{"formula": "Na2Al2Si2Te2Se5S", "sg": "P1", "xc": "derived from HSE06, and from the study of doping limits (r2SCAN+rVV10, against HSE06's band edges)", "energy difference between the n-type and p-type doping limits [eV]": 0.61}